Simulation summary

DLPNO-CCSD(T)/CBS//B3LYP-D4 plus ωB97M-V/SMD solvation gives the cleavage of the Si–Si bond in the Si cluster model Si(OH)2F-SiH3 by HF in water (explicit solvation by 3 further H2O, 1 mol dm⁻³ etchant, by an associative mechanism) (remark: this method missed its lab check) a Gibbs free energy barrier at 25 °C (largest rise from the reactants or any preceding minimum) of 92.7 kJ/mol and a log10 of the pseudo-first-order Eyring rate constant per bond in s⁻¹ at 25 °C and 1 mol/L etchant of -3.4. LC-ωPBE-D3(BJ)/SMD//B3LYP-D4 predicts that the aqueous cleavage of the Si-N bond of Si(NH2)2F-NH2 (a cluster model of silicon nitride) by HF with H3O⁺ (3 further explicit waters, etchant at 1 mol/L, its parts already together, an alternative to the lowest path found, associative path) (remark: this method missed its lab check; ωB97M-V's Si-N barriers are far below those from measured etch rates) has a Gibbs free energy barrier at 25 °C (largest rise from the reactants or any preceding minimum) of 60.5 kJ/mol. PBE0-D3(BJ)/SMD//B3LYP-D4 gives the aqueous cleavage of the Si-N bond of SiF3-NHSiH3 (a cluster model of silicon nitride) by H3PO4 with H3O⁺ (3 further explicit waters, etchant at 1 mol/L, its parts already together, associative path) (remark: this method missed its lab check; ωB97M-V's Si-N barriers are far below those from measured etch rates) a Gibbs free energy barrier at 25 °C (largest rise from the reactants or any preceding minimum) of 54.6 kJ/mol and a log10 of the Eyring rate constant per bond (s⁻¹) at 25 °C and 1 M preassociated etchant of 3.2. r²SCAN-D4/SMD//B3LYP-D4 predicts that the aqueous cleavage of the Si-O bond of Si(CH2SiH3)(OH)2-OSiH3 (a cluster model of a low-k film or a silane's monolayer) by HF (3 further explicit waters, etchant at 1 mol/L, associative path) (remark: this method missed its lab check) has a Gibbs free energy barrier at 25 °C (largest rise from the reactants or any preceding minimum) of 52.2 kJ/mol and a log10 of the pseudo-first-order Eyring rate constant per bond in s⁻¹ at 25 °C and 1 mol/L etchant of 3.7. r²SCAN-D4/SMD//B3LYP-D4 predicts that Si–N bond cleavage by F⁻ in the silicon nitride cluster model Si(OH)3-NHSiH3 in aqueous solution (no further explicit waters, etchant at 1 mol/L, an alternative to the lowest path found, associative path) (remark: this method missed its lab check; with so few waters the separated reactants lie too high, so the etchant seems too reactive; ωB97M-V's Si-N barriers are far below those from measured etch rates) has a Gibbs free energy barrier at 25 °C (largest rise from the reactants or any preceding minimum) of 101.9 kJ/mol. ωB97M-V/SMD//B3LYP-D4 predicts that Si–O bond cleavage in Si(OSiH3)2(OCH3)-OSiH3 (a cluster model of SiO2) by HF in aqueous solution (explicit solvation by 3 further H2O, 1 mol dm⁻³ etchant, by an associative mechanism) (remark: this method missed its lab check) has a Gibbs free energy barrier at 25 °C (largest rise from the reactants or any preceding minimum) of 65.6 kJ/mol, a log10 of the pseudo-first-order Eyring rate constant per bond in s⁻¹ at 25 °C and 1 mol/L etchant of 1.3 and a log10 of the bimolecular Eyring rate constant per bond (L mol⁻¹ s⁻¹, 25 °C, dilute limit) of 1.3. PBE0-D3(BJ)/SMD//B3LYP-D4 predicts that the attack of HF2⁻, accompanied by NH4⁺, that cleaves the Si–O bond of Si(OH)F2-OSi(OH)3 (a molecular model of SiO2) in water (3 further explicit waters, etchant at 1 mol/L, its parts already together, a second alternative to the lowest path found, associative path) (remark: this method missed its lab check) has a Gibbs free energy barrier at 25 °C (largest rise from the reactants or any preceding minimum) of 34.1 kJ/mol. ωB97M-V/SMD//B3LYP-D4 predicts that the aqueous cleavage of the Ge-Si bond of Ge(SiH3)(OH)2-SiH3 (a cluster model of SiGe) by water (helped by H3PO4) (3 further explicit waters, etchant at 1 mol/L, an alternative to the lowest path found, direct path with no adduct) (remark: this method missed its lab check; ωB97M-V's barriers for Ge and SiGe are far above those from measured etch rates) has a Gibbs free energy barrier at 25 °C (largest rise from the reactants or any preceding minimum) of 176.1 kJ/mol. LC-ωPBE-D3(BJ)/SMD//B3LYP-D4 predicts that the aqueous cleavage of the Si-O bond of Si(OH)3-OCH3 (a cluster model of deposited SiO2) by water (neat H₂O, associative path, 3 added explicit H₂O) (remark: this method missed its lab check) has a Gibbs free energy barrier at 25 °C (largest rise from the reactants or any preceding minimum) of 87.2 kJ/mol and a log10 of the Eyring rate constant per bond (s⁻¹) in pure water at 25 °C of -2.5. ωB97M-V/C-PCM//B3LYP-D4 predicts that the aqueous cleavage of the Si-O bond of SiF3-OSiF3 (a cluster model of SiO2) by water (3 further explicit waters, in pure water, associative path) (remark: this method missed its lab check) has a largest free energy barrier at 25 °C measured from the reactants or any preceding on- or off-pathway minimum of 33.4 kJ/mol and a log10 of the Eyring rate constant per bond (s⁻¹) in pure water at 25 °C of 6.9. LC-ωPBE-D3(BJ)/SMD//B3LYP-D4 gives Si–N bond cleavage in Si(NH2)F2-NHSiH3 (silicon nitride cluster model) via acid hydrolysis with aqueous H3O⁺ (explicit solvation by 3 further H2O, 1 mol dm⁻³ etchant, by an associative mechanism) (remark: this method missed its lab check; probably overstates the barrier, as another protonated group would leave first; ωB97M-V's Si-N barriers are far below those from measured etch rates) a Gibbs free energy barrier at 25 °C (largest rise from the reactants or any preceding minimum) of 47.8 kJ/mol and a log10 of the pseudo-first-order Eyring rate constant per bond in s⁻¹ at 25 °C and 1 mol/L etchant of 4.4. ωB97M-V/SMD//B3LYP-D4 gives the aqueous cleavage of the Si-Si bond of Si(OH)3-SiH2BH3⁻ (a cluster model of boron-doped silicon) by HF (explicit solvation by 3 further H2O, 1 mol dm⁻³ etchant, by an associative mechanism) (remark: this method missed its lab check) a Gibbs free energy barrier at 25 °C (largest rise from the reactants or any preceding minimum) of 171.9 kJ/mol, a log10 of the pseudo-first-order Eyring rate constant per bond in s⁻¹ at 25 °C and 1 mol/L etchant of -17.3 and a log10 of the bimolecular Eyring rate constant per bond (L mol⁻¹ s⁻¹, 25 °C, dilute limit) of -17.3.